Relaxed structures from a DFT study of Ru substituting for W at the (211) twin boundary in C11b WSi2

They can include metastable forms and reference structures, such as a clean host or a free molecule. Learned potentials proposed many of the starting structures, and made any amorphous part.

A periodic cell (RuSi108W53), relaxed in r2SCAN with the first 27 atoms held:
162
Lattice="9.3358 3.9674 0 -2.8725 7.9348 0 0 0 25.8618" pbc="T T T"
W 0.801 2.884 0
Si 3.208 4.11 0
Si 0.976 5.38 0
Si 8.158 5.38 0
W 2.955 6.852 0
Si -1.82 8.077 0
Si 5.362 8.077 0
Si 3.13 9.347 0
W 5.109 10.819 0
Si 2.856 1.69 1.214
Si 5.011 5.657 1.214
Si 7.165 9.625 1.214
W 5.042 3.079 1.57
W 0.015 7.047 1.57
W 7.197 7.046 1.57
Si 0.013 4.447 1.991
Si 7.195 4.447 1.991
Si 2.168 8.414 1.991
Si 0.013 4.447 23.871
Si 7.195 4.447 23.871
Si 2.168 8.414 23.871
W 5.042 3.079 24.292
W 0.015 7.047 24.292
W 7.197 7.046 24.292
Si 2.856 1.69 24.648
Si 5.011 5.657 24.648
Si 7.165 9.625 24.648
Si 0.037 1.905 2.445
Si 2.191 5.871 2.442
Si 4.346 9.839 2.444
W 2.145 3.311 2.961
W 4.3 7.278 2.963
W 6.455 11.246 2.962
Si 4.289 4.706 3.423
Si -0.739 8.674 3.423
Si 6.444 8.675 3.425
Si 4.32 2.173 3.859
Si -0.709 6.14 3.861
Si 6.475 6.14 3.862
W -0.713 3.569 4.35
W 6.468 3.567 4.346
W 1.439 7.535 4.347
Si 1.437 4.981 4.838
Si 8.618 4.981 4.841
Si 3.593 8.948 4.839
Si 1.45 2.438 5.267
Si 3.606 6.408 5.266
Si 5.758 10.373 5.269
W 3.601 3.834 5.773
W -1.426 7.803 5.774
W 5.757 7.803 5.774
Si -1.429 5.232 6.236
Si 5.752 5.233 6.234
Si 0.722 9.197 6.229
Si 5.759 2.697 6.697
Si 0.73 6.664 6.7
Si 7.914 6.664 6.701
W 0.739 4.099 7.188
W 7.905 4.093 7.172
W 2.875 8.054 7.176
Si 2.886 5.491 7.637
Si 0.724 1.521 7.667
Si 5.033 9.456 7.669
Si 2.895 2.94 8.087
Si -2.141 6.914 8.098
Si 5.045 6.918 8.096
W 5.02 4.362 8.598
W 0.023 8.326 8.601
W 7.204 8.329 8.599
Si 0.001 5.758 9.067
Si 7.192 5.754 9.075
Si 2.161 9.729 9.068
Si 0.033 3.21 9.509
Si 7.219 3.22 9.52
Si 2.196 7.198 9.505
Ru 2.192 4.626 9.923
W 0.037 0.659 9.97
W 4.326 8.578 9.97
Si 2.132 2.053 10.494
Si 4.291 6.027 10.491
Si 6.445 9.99 10.499
Si 4.323 3.473 10.941
Si -0.709 7.439 10.945
Si 6.466 7.449 10.944
W 1.434 8.806 11.344
W -0.678 4.836 11.358
W 6.451 4.849 11.357
Si -0.683 2.272 11.74
Si 1.466 6.202 11.711
Si 3.617 10.207 11.737
W 1.352 1.077 12.926
Si 3.321 2.55 12.906
W 3.501 5.042 12.901
Si -1.696 6.512 12.92
Si 5.479 6.521 12.927
W 5.668 9.011 12.927
Si 8.274 3.818 12.964
Si 3.248 7.787 12.962
Si 1.082 3.802 13.059
Si -0.756 2.274 14.138
Si 1.409 6.253 14.133
Si 3.567 10.211 14.129
W 6.411 4.849 14.505
W -0.774 4.854 14.515
W 1.384 8.82 14.495
Si 4.271 3.476 14.922
Si 6.423 7.449 14.927
Si -0.761 7.45 14.928
Si 2.09 2.056 15.373
Si 4.249 6.022 15.378
Si 6.399 9.995 15.38
W -0.019 0.651 15.88
W 2.135 4.614 15.862
W 4.289 8.584 15.876
Si 2.149 7.189 16.349
Si -0.009 3.219 16.358
Si 7.175 3.22 16.351
Si -0.031 5.758 16.795
Si 7.149 5.756 16.794
Si 2.123 9.723 16.79
W 5 4.361 17.271
W -0.023 8.329 17.273
W 7.156 8.329 17.276
Si 2.855 2.948 17.766
Si -2.172 6.916 17.769
Si 5.01 6.915 17.768
Si 0.69 1.521 18.198
Si 2.844 5.489 18.195
Si 4.998 9.457 18.196
W 0.698 4.096 18.692
W 7.876 4.095 18.694
W 2.85 8.062 18.692
Si 5.73 2.696 19.164
Si 0.703 6.665 19.165
Si 7.884 6.664 19.165
Si -1.457 5.233 19.627
Si 5.724 5.233 19.627
Si 0.698 9.201 19.626
W 3.578 3.834 20.091
W -1.449 7.802 20.092
W 5.731 7.802 20.092
Si 1.43 2.439 20.593
Si 3.584 6.406 20.592
Si 5.738 10.373 20.593
Si 1.418 4.981 21.02
Si 8.599 4.981 21.02
Si 3.572 8.948 21.02
W -0.729 3.568 21.517
W 6.452 3.567 21.517
W 1.425 7.535 21.518
Si 4.306 2.172 22
Si -0.721 6.14 22
Si 6.46 6.14 22
Si 4.278 4.707 22.437
Si -0.749 8.675 22.438
Si 6.432 8.675 22.438
W 2.136 3.311 22.902
W 4.29 7.278 22.902
W 6.445 11.246 22.902
Si 0.03 1.904 23.413
Si 2.184 5.871 23.414
Si 4.338 9.839 23.413

A periodic cell (RuSi108W53), relaxed in r2SCAN with the first 27 atoms held:
162
Lattice="9.3358 3.9674 0 -2.8725 7.9348 0 0 0 25.8618" pbc="T T T"
W 0.801 2.884 0
Si 3.208 4.11 0
Si 0.976 5.38 0
Si 8.158 5.38 0
W 2.955 6.852 0
Si -1.82 8.077 0
Si 5.362 8.077 0
Si 3.13 9.347 0
W 5.109 10.819 0
Si 2.856 1.69 1.214
Si 5.011 5.657 1.214
Si 7.165 9.625 1.214
W 5.042 3.079 1.57
W 0.015 7.047 1.57
W 7.197 7.046 1.57
Si 0.013 4.447 1.991
Si 7.195 4.447 1.991
Si 2.168 8.414 1.991
Si 0.013 4.447 23.871
Si 7.195 4.447 23.871
Si 2.168 8.414 23.871
W 5.042 3.079 24.292
W 0.015 7.047 24.292
W 7.197 7.046 24.292
Si 2.856 1.69 24.648
Si 5.011 5.657 24.648
Si 7.165 9.625 24.648
Si 0.035 1.905 2.448
Si 2.189 5.872 2.447
Si 4.344 9.84 2.447
W 2.143 3.312 2.961
W 4.297 7.279 2.96
W 6.452 11.247 2.961
Si 4.286 4.708 3.425
Si -0.742 8.676 3.426
Si 6.44 8.676 3.425
Si 4.316 2.174 3.863
Si -0.712 6.141 3.864
Si 6.47 6.141 3.864
W -0.719 3.568 4.345
W 6.464 3.569 4.346
W 1.436 7.535 4.344
Si 1.43 4.982 4.844
Si 8.613 4.983 4.844
Si 3.586 8.95 4.842
Si 1.443 2.44 5.271
Si 3.598 6.406 5.27
Si 5.753 10.375 5.271
W 3.594 3.835 5.771
W -1.433 7.804 5.773
W 5.748 7.804 5.771
Si -1.44 5.236 6.237
Si 5.742 5.234 6.239
Si 0.717 9.202 6.235
Si 5.75 2.698 6.7
Si 0.723 6.665 6.699
Si 7.904 6.667 6.7
W 0.716 4.096 7.171
W 7.899 4.099 7.173
W 2.87 8.063 7.166
Si 0.713 1.526 7.674
Si 2.867 5.488 7.668
Si 5.022 9.459 7.667
Si 2.879 2.951 8.098
Si -2.15 6.921 8.1
Si 5.033 6.915 8.094
W 5.027 4.362 8.591
W 0.003 8.331 8.592
W 7.185 8.333 8.591
Si -0.001 5.758 9.068
Si 7.176 5.759 9.073
Si 2.149 9.727 9.07
Si 0.021 3.222 9.533
Si 7.203 3.222 9.514
Si 2.185 7.187 9.511
W 0.008 0.654 10
W 2.162 4.614 9.988
W 4.319 8.584 9.975
Si 2.123 2.045 10.485
Si 4.278 6.024 10.489
Si 6.429 9.993 10.482
Si -0.713 7.447 10.923
Si 6.459 7.45 10.939
Si 4.295 3.475 10.953
W 6.443 4.843 11.359
W -0.737 4.877 11.361
W 1.44 8.814 11.365
Si 1.464 6.26 11.731
Si 3.603 10.204 11.721
Si -0.741 2.298 11.774
Ru 1.378 1.022 12.93
Si 3.279 2.519 12.931
Si 8.259 3.8 12.931
Si 1.108 3.888 12.932
W 3.523 5.031 12.931
Si 5.49 6.519 12.93
Si -1.709 6.552 12.931
Si 3.273 7.768 12.932
W 5.671 9.014 12.931
Si -0.743 2.298 14.089
Si 1.462 6.26 14.131
Si 3.602 10.204 14.14
W 6.442 4.843 14.502
W -0.739 4.877 14.501
W 1.438 8.814 14.497
Si 4.294 3.475 14.908
Si -0.715 7.447 14.939
Si 6.458 7.45 14.923
Si 2.121 2.045 15.377
Si 4.276 6.024 15.373
Si 6.428 9.993 15.38
W 0.006 0.654 15.862
W 2.16 4.614 15.873
W 4.318 8.584 15.886
Si 0.02 3.222 16.329
Si 7.202 3.222 16.348
Si 2.184 7.187 16.352
Si -0.003 5.758 16.794
Si 7.175 5.759 16.789
Si 2.148 9.727 16.792
W 5.026 4.362 17.27
W 0.002 8.33 17.27
W 7.184 8.332 17.271
Si 2.878 2.951 17.764
Si -2.151 6.92 17.762
Si 5.032 6.915 17.767
Si 0.712 1.526 18.188
Si 2.866 5.488 18.194
Si 5.02 9.459 18.195
W 0.715 4.096 18.691
W 7.898 4.099 18.689
W 2.869 8.063 18.696
Si 5.749 2.698 19.162
Si 0.722 6.665 19.163
Si 7.903 6.667 19.162
Si -1.44 5.235 19.625
Si 5.741 5.234 19.623
Si 0.716 9.202 19.627
W 3.593 3.835 20.09
W -1.434 7.804 20.089
W 5.748 7.803 20.091
Si 1.442 2.44 20.59
Si 3.598 6.407 20.591
Si 5.753 10.376 20.59
Si 1.43 4.982 21.018
Si 8.612 4.983 21.018
Si 3.585 8.95 21.02
W -0.719 3.569 21.517
W 6.463 3.569 21.516
W 1.436 7.535 21.518
Si 4.315 2.174 21.999
Si -0.712 6.141 21.999
Si 6.47 6.141 21.998
Si 4.285 4.708 22.436
Si -0.742 8.676 22.436
Si 6.44 8.676 22.436
W 2.143 3.312 22.901
W 4.298 7.279 22.902
W 6.452 11.247 22.901
Si 0.035 1.905 23.414
Si 2.189 5.872 23.414
Si 4.344 9.84 23.414

A periodic cell (RuSi108W53), relaxed in r2SCAN with the first 27 atoms held:
162
Lattice="9.3358 3.9674 0 -2.8725 7.9348 0 0 0 25.8618" pbc="T T T"
W 0.801 2.884 0
Si 3.208 4.11 0
Si 0.976 5.38 0
Si 8.158 5.38 0
W 2.955 6.852 0
Si -1.82 8.077 0
Si 5.362 8.077 0
Si 3.13 9.347 0
W 5.109 10.819 0
Si 2.856 1.69 1.214
Si 5.011 5.657 1.214
Si 7.165 9.625 1.214
W 5.042 3.079 1.57
W 0.015 7.047 1.57
W 7.197 7.046 1.57
Si 0.013 4.447 1.991
Si 7.195 4.447 1.991
Si 2.168 8.414 1.991
Si 0.013 4.447 23.871
Si 7.195 4.447 23.871
Si 2.168 8.414 23.871
W 5.042 3.079 24.292
W 0.015 7.047 24.292
W 7.197 7.046 24.292
Si 2.856 1.69 24.648
Si 5.011 5.657 24.648
Si 7.165 9.625 24.648
Si 0.039 1.905 2.447
Si 2.194 5.872 2.446
Si 4.349 9.839 2.445
W 2.149 3.312 2.962
W 4.304 7.28 2.96
W 6.458 11.248 2.962
Si 4.292 4.707 3.426
Si -0.734 8.676 3.427
Si 6.448 8.675 3.427
Si 4.323 2.172 3.863
Si -0.703 6.14 3.865
Si 6.479 6.141 3.865
W -0.709 3.568 4.346
W 6.474 3.567 4.346
W 1.445 7.534 4.344
Si 1.442 4.981 4.844
Si 8.625 4.982 4.846
Si 3.599 8.948 4.84
Si 1.455 2.439 5.275
Si 3.613 6.405 5.268
Si 5.768 10.375 5.273
W 3.611 3.836 5.774
W -1.417 7.803 5.777
W 5.765 7.802 5.776
Si -1.421 5.234 6.243
Si 5.761 5.232 6.235
Si 0.732 9.2 6.237
Si 5.77 2.697 6.695
Si 0.738 6.663 6.703
Si 7.922 6.665 6.706
W 0.735 4.094 7.172
W 7.914 4.095 7.171
W 2.89 8.06 7.165
Si 0.734 1.523 7.679
Si 2.887 5.484 7.663
Si 5.048 9.459 7.669
Si 2.899 2.942 8.104
Si -2.121 6.923 8.107
Si 5.059 6.915 8.098
W 5.048 4.349 8.606
W 0.037 8.334 8.608
W 7.211 8.33 8.603
Si 2.196 9.713 9.038
Si 0.021 5.765 9.089
Si 7.201 5.757 9.081
Si 0.051 3.227 9.529
Si 7.232 3.221 9.518
Si 2.216 7.172 9.486
W 0.034 0.654 9.981
W 2.2 4.622 9.978
W 4.347 8.582 9.975
Si 2.145 2.041 10.544
Si 4.295 6.031 10.492
Si 6.459 9.998 10.495
Si 4.332 3.487 10.92
Si -0.675 7.487 10.975
Si 6.476 7.455 10.957
Ru 1.566 8.784 11.249
W 6.46 4.843 11.368
W -0.701 4.868 11.381
Si -0.695 2.283 11.723
Si 1.489 6.255 11.721
Si 3.624 10.204 11.731
Si 3.313 2.472 12.831
W 3.515 5.016 12.903
Si -1.717 6.55 12.924
Si 5.478 6.515 12.934
Si 3.27 7.811 12.919
W 5.663 9.012 12.934
W 1.253 1.122 12.976
Si 1.098 3.824 13.035
Si 8.263 3.817 12.968
Si 1.397 6.25 14.111
Si 3.567 10.219 14.13
Si -0.755 2.28 14.16
W -0.783 4.865 14.511
W 6.417 4.858 14.513
W 1.399 8.814 14.466
Si 4.261 3.475 14.885
Si -0.762 7.467 14.916
Si 6.423 7.456 14.931
Si 2.086 2.069 15.359
Si 4.25 6.027 15.368
Si 6.398 10.002 15.381
W -0.022 0.658 15.895
W 2.138 4.627 15.862
W 4.289 8.591 15.881
Si 2.154 7.19 16.34
Si -0.008 3.231 16.357
Si 7.174 3.224 16.353
Si -0.031 5.765 16.788
Si 7.149 5.762 16.799
Si 2.123 9.727 16.776
W 4.999 4.364 17.266
W -0.017 8.338 17.259
W 7.155 8.335 17.279
Si 2.857 2.955 17.758
Si -2.171 6.922 17.767
Si 5.009 6.918 17.766
Si 0.693 1.529 18.198
Si 2.845 5.495 18.19
Si 4.998 9.462 18.194
W 0.699 4.101 18.693
W 7.876 4.099 18.698
W 2.849 8.066 18.691
Si 5.729 2.701 19.158
Si 0.706 6.669 19.16
Si 7.885 6.668 19.165
Si -1.456 5.238 19.625
Si 5.724 5.236 19.622
Si 0.699 9.206 19.62
W 3.578 3.838 20.09
W -1.447 7.806 20.09
W 5.733 7.805 20.093
Si 1.432 2.442 20.591
Si 3.585 6.409 20.589
Si 5.739 10.376 20.591
Si 1.419 4.985 21.018
Si 8.6 4.984 21.02
Si 3.572 8.951 21.016
W -0.727 3.57 21.518
W 6.452 3.569 21.517
W 1.426 7.537 21.517
Si 4.306 2.174 21.998
Si -0.72 6.142 21.999
Si 6.46 6.142 21.998
Si 4.278 4.709 22.435
Si -0.748 8.677 22.436
Si 6.433 8.676 22.436
W 2.137 3.312 22.902
W 4.291 7.279 22.902
W 6.446 11.247 22.902
Si 0.031 1.905 23.413
Si 2.184 5.873 23.412
Si 4.339 9.84 23.412

A slab (RuSi108W53), relaxed in r2SCAN with the first 27 atoms held:
162
Lattice="9.3358 3.9674 0 -2.8725 7.9348 0 0 0 38.05" pbc="T T F"
Si 0.029 4.459 16.328
Si 7.211 4.459 16.328
Si 2.183 8.426 16.328
W 5.057 3.091 16.752
W 0.03 7.058 16.752
W 7.212 7.058 16.752
Si 2.868 1.698 17.099
Si 5.023 5.665 17.099
Si 7.177 9.633 17.099
W 0.805 2.892 18.322
Si 3.208 4.113 18.301
Si 0.98 5.388 18.327
Si 8.161 5.387 18.327
W 2.959 6.859 18.322
Si -1.819 8.081 18.301
Si 5.363 8.081 18.301
Si 3.134 9.355 18.327
W 5.113 10.826 18.322
Si 2.838 1.694 19.545
Si 4.993 5.662 19.545
Si 7.147 9.629 19.545
W 5.024 3.082 19.888
W -0.003 7.05 19.888
W 7.179 7.05 19.888
Si 0.002 4.45 20.311
Si 7.183 4.449 20.311
Si 2.156 8.417 20.311
Si 8.397 6.327 6.486
Si 1.246 6.405 6.57
Si 3.379 10.214 6.572
W -0.714 4.844 7.043
W 6.443 4.794 7.04
Ru 1.4 8.804 7.219
Si 4.255 3.486 7.404
Si -0.76 7.503 7.399
Si 6.44 7.473 7.405
Si 4.345 5.976 7.844
Si 6.5 9.954 7.84
Si 2.183 2.023 7.864
W 0.02 0.673 8.35
W 2.163 4.654 8.347
W 4.34 8.595 8.357
Si 0.021 3.217 8.722
Si 7.212 3.208 8.738
Si 2.208 7.188 8.77
Si 0.007 5.785 9.274
Si 7.185 5.773 9.256
Si 2.168 9.751 9.292
W 5.037 4.36 9.776
W 0.006 8.335 9.792
W 7.201 8.333 9.776
Si 2.884 2.964 10.208
Si -2.137 6.933 10.197
Si 5.052 6.926 10.205
Si 0.73 1.541 10.643
Si 2.89 5.505 10.649
Si 5.041 9.472 10.641
W 0.74 4.111 11.148
W 7.918 4.108 11.145
W 2.897 8.076 11.158
Si 5.773 2.708 11.629
Si 0.743 6.679 11.626
Si 7.925 6.675 11.617
Si -1.422 5.254 12.087
Si 5.762 5.252 12.089
Si 0.733 9.221 12.09
W 3.61 3.85 12.568
W -1.422 7.817 12.569
W 5.766 7.816 12.567
Si 1.461 2.452 13.048
Si 3.619 6.419 13.049
Si 5.773 10.387 13.046
Si 1.449 4.995 13.471
Si 8.63 4.995 13.47
Si 3.605 8.961 13.475
W -0.698 3.583 13.978
W 6.484 3.582 13.98
W 1.457 7.55 13.983
Si 4.333 2.186 14.459
Si -0.694 6.155 14.456
Si 6.488 6.155 14.456
Si 4.301 4.723 14.891
Si -0.726 8.69 14.889
Si 6.456 8.691 14.889
W 2.159 3.326 15.371
W 4.314 7.294 15.372
W 6.466 11.261 15.372
Si 0.05 1.917 15.871
Si 2.204 5.884 15.872
Si 4.359 9.851 15.873
Si 0.022 1.909 20.77
Si 2.177 5.877 20.77
Si 4.331 9.844 20.77
W 2.129 3.317 21.281
W 4.284 7.284 21.281
W 6.438 11.251 21.281
Si 4.27 4.712 21.75
Si -0.757 8.68 21.751
Si 6.425 8.68 21.751
Si 4.302 2.176 22.184
Si -0.725 6.143 22.185
Si 6.456 6.143 22.184
W -0.733 3.571 22.658
W 6.448 3.571 22.658
W 1.421 7.539 22.658
Si 1.414 4.989 23.168
Si 8.595 4.989 23.168
Si 3.569 8.956 23.168
Si 1.43 2.443 23.589
Si 3.585 6.411 23.589
Si 5.739 10.378 23.589
W 3.579 3.841 24.088
W -1.448 7.809 24.088
W 5.734 7.809 24.088
Si -1.452 5.239 24.562
Si 5.729 5.239 24.562
Si 0.702 9.207 24.562
Si 5.73 2.699 25.029
Si 0.703 6.666 25.028
Si 7.884 6.666 25.028
W 0.7 4.1 25.479
W 7.881 4.1 25.479
W 2.854 8.067 25.479
Si 0.704 1.536 25.962
Si 2.859 5.503 25.962
Si 5.013 9.471 25.962
Si 2.86 2.953 26.434
Si -2.166 6.92 26.434
Si 5.015 6.92 26.434
W 5.013 4.356 26.901
W -0.014 8.323 26.901
W 7.168 8.323 26.901
Si -0.023 5.754 27.41
Si 7.159 5.754 27.41
Si 2.132 9.721 27.41
Si -0.023 3.211 27.859
Si 7.158 3.211 27.859
Si 2.131 7.179 27.859
W -0.022 0.647 28.268
W 2.133 4.615 28.268
W 4.287 8.582 28.268
Si 2.123 2.059 28.782
Si 4.278 6.026 28.782
Si 6.432 9.993 28.782
Si 4.302 3.453 29.322
Si -0.725 7.42 29.322
Si 6.457 7.42 29.322
W -0.749 4.879 29.694
W 6.432 4.879 29.694
W 1.405 8.846 29.694
Si -0.73 2.256 30.21
Si 1.424 6.223 30.21
Si 3.578 10.19 30.21
Si 1.366 3.744 30.64
Si 8.547 3.744 30.64
Si 3.52 7.711 30.64
W 1.393 1.101 30.996
W 3.548 5.069 30.996
W 5.702 9.036 30.996
Si 3.354 2.615 31.56
Si -1.673 6.582 31.56
Si 5.509 6.582 31.56
